Task: estimate the PBE result for the In$_{Zr}$ defect in BaHfO$_{6}$SrZr (P4/mmm, tetragonal) (site fraction 1/4).
Answer: calculated largest E$_{g}$ near the Fermi energy 3.417 eV and calculated occupied-unoccupied gap 0.000 eV

Measurements on undoped Ga2O3 (α, corundum, R-3c) find a band gap of 5.1 eV.
Q: What does PBE+D3 give for the O$_{i}$[0] defect in corundum-type gallium oxide (periodic cell with 40 atoms)?
A: The calculated largest E$_{g}$ near the Fermi energy is 2.104 eV and the calculated occupied-unoccupied gap is 2.104 eV.

Task: estimate the r2SCAN result for Rb$_{2}$WO$_{4}$ (rubidium tungstate) (P$\bar{1}$, triclinic).
Answer: calculated largest E$_{g}$ near the Fermi energy 5.223 eV and calculated occupied-unoccupied gap 5.223 eV

Task: estimate the PBE result for the V$_{S}$[0] defect (site 7 of 12) in Ca$_{4}$Hf$_{3}$S$_{12}$Zr (Pm, monoclinic) (periodic cell with 40 atoms).
Answer: calculated largest E$_{g}$ near the Fermi energy 0.515 eV and calculated occupied-unoccupied gap 0.000 eV

Q: What does LDA give for the Al$_{Mg}$ defect (next to 6 Se) in Mg$_{3}$SSe$_{2}$ (P$\bar{3}$m1, trigonal) (16.7% Al substitution) (remark: doubtful)?
A: The calculated largest E$_{g}$ near the Fermi energy is 0.477 eV.

Q: What does HSE06 give for CdMg$_{2}$O$_{4}$Zn (P3m1, trigonal)?
A: The calculated largest E$_{g}$ near the Fermi energy is 2.438 eV and the calculated occupied-unoccupied gap is 2.438 eV.

Task: estimate the BLYP result for the P$_{Te}$ defect (site 4 of 4) in Ge$_{4}$SeSnTe$_{4}$ (Cm, monoclinic) (site fraction 1/12).
Answer: calculated largest E$_{g}$ near the Fermi energy 0.536 eV and calculated occupied-unoccupied gap 0.000 eV

Task: estimate the HSE06 result for AlP$_{2}$Sc (P3m1, trigonal).
Answer: calculated largest E$_{g}$ near the Fermi energy 2.518 eV and calculated occupied-unoccupied gap 2.518 eV

Q: What does PBE+D3 give for SnZnSe2 (R3m)?
A: The calculated largest E$_{g}$ near the Fermi energy is 0.414 eV and the calculated occupied-unoccupied gap is 0.414 eV.

Task: estimate the revTPSS result for the Pt$_{Mn}$ defect in F$_{2}$Li$_{3}$MnO$_{2}$ (Cmmm, orthorhombic) (site fraction 1/4).
Answer: calculated largest E$_{g}$ near the Fermi energy 0.383 eV and calculated occupied-unoccupied gap 0.317 eV

Task: estimate the AM05 result for Ba2SrTi3O9 (P4mm).
Answer: calculated largest E$_{g}$ near the Fermi energy 1.761 eV and calculated occupied-unoccupied gap 1.761 eV

Experimentally, Pb0.5Sr0.5TiO3 (alloy) has an optical gap of 3.55 eV (film).
Task: estimate the optB86b-vdW result for the V$_{O}$[0] defect (site 2 of 4) in O$_{6}$PbSrTi$_{2}$ (Amm2, orthorhombic) (periodic cell with 30 atoms).
Answer: calculated largest E$_{g}$ near the Fermi energy 1.490 eV and calculated occupied-unoccupied gap 0.122 eV

As measured, Li3Bi (Fm-3m) has a band gap of 0.7 eV (thermal gap).
Task: estimate the PBEsol result for cubic lithium bismuthide.
Answer: calculated largest E$_{g}$ near the Fermi energy 0.390 eV and calculated occupied-unoccupied gap 0.390 eV

When undoped WS2 (P63/mmc) is measured, the band gap is 1.4 eV (bulk, indirect).
Task: estimate the r2SCAN result for the Ga$_{W}$ defect in 2H-tungsten disulfide (+4.5% biaxial strain in the (0001) plane, 1/8 doping) (remark: doubtful).
Answer: calculated largest E$_{g}$ near the Fermi energy 0.374 eV

Q: What does HSE03 give for the Pb$_{In}$ defect in AsGaInP (P3m1, trigonal) (site fraction 1/9) (remark: doubtful: the step to a band edge, which was taken from another method's bands, may not hold here)?
A: The calculated largest E$_{g}$ near the Fermi energy is 0.595 eV and the calculated occupied-unoccupied gap is 0.000 eV.

Q: What does B3LYP give for Al$_{4}$As$_{2}$PSb (P$\bar{4}$2m, tetragonal)?
A: The calculated largest E$_{g}$ near the Fermi energy is 1.955 eV and the calculated occupied-unoccupied gap is 1.955 eV.